DFT results

Compound	Symmetry	Case	Theory	Remark	Result
SrScCuTe3(1 1 0) slab	Cmcm, no. 63	12.1 Å thick film	PBEsol	-	calculated band gap 0.62 eV
Pd6InSn	P-6m2, no. 187	-	r2SCAN	-	density 11.26 g/cm³; mean distance to the nearest neighbour 2.817 Å; lattice constant a 5.693 Å; lattice constant c 4.580 Å; mean distance from Pd to its 12 nearest neighbours 2.832 Å
CaAcOsO6	P312, no. 149	S dopant on an O site, 1 of 18 replaced	HSE06	-	net spin moment of the cell 3 μB; largest spin moment on one atom 0.942 μB
Sr4SbAs	P4/mmm, no. 123	-	PBEsol	-	density of states within about 0.4 eV of the Fermi level 0.536 states/eV per atom
trigonal BaSi2	P-3m1	neutral Ba vacancy, 27-atom cell, Ba-rich	AM05	doubtful: it includes the strain energy of another functional's geometry	defect formation energy 2.86 eV
NiAgCu2(11-20) slab	R3m, no. 160	5.2 Å thick film	r2SCAN	doubtful: it includes the strain energy of another functional's geometry	surface energy 1.47 J/m²
HfRh6Ge3P	P-6m2, no. 187	neutral H interstitial defect, 33-atom supercell, referenced to the pure elements	r2SCAN-L	doubtful: it includes the strain energy of another functional's geometry	defect formation energy 0.53 eV
IrB	Pnma, no. 62	-	PBEsol	-	lattice constant a 5.749 Å; lattice constant b 3.823 Å; lattice constant c 4.036 Å; density 15.20 g/cm³; mean distance to the nearest neighbour 2.095 Å; shortest distance between two atoms 2.095 Å
CuHg3Co4S8	R-3m, no. 166	-	BEEF-vdW	doubtful: it includes the strain energy of another functional's geometry	energy of formation -0.20 eV per atom
Cs3H2F	P-3m1, no. 164	neutral F vacancy defect, 24-atom supercell, referenced to the pure elements	SevenNet-l3i5 (machine-learned potential)	-	defect formation energy 5.04 eV
Rb2MnHgCl6(1 0 0) slab	Fm-3m, no. 225	7.2 Å thick film	HISS	not the ground state; doubtful: it includes the strain energy of another functional's geometry	surface energy 0.67 J/m²
CsHF2	C2/m, no. 12	-	HSE06	doubtful	hole mass (harmonic mean over directions) 3.580 m_e
Y3PdAl3Si2(10-10) slab	P-62m, no. 189	5.9 Å thick film	HSEsol	-	density of states within about 0.2 eV of the Fermi level 0.281 states/eV per atom
BaLaCuS2Se	Cmcm, no. 63	neutral native S interstitial, 36-atom supercell, referenced to the pure elements	LDA	doubtful: it includes the strain energy of another functional's geometry	defect formation energy -0.06 eV
CsCuAs	P-1, no. 2	-	PBEsol	-	volume 30.0 Å³ per atom
VMo3	-	slab model of the (010) surface, approximately 9 Å thick, {110} in cubic notation, with titanium replacing the outermost vanadium	HSE06	-	calculated band gap 0.00 eV